LaRh$_{2}$In$_{2}$B [#123] by DFT-PBEsol (remark: without LO-TO splitting) => highest optical phonon frequency at Γ 455 cm^-1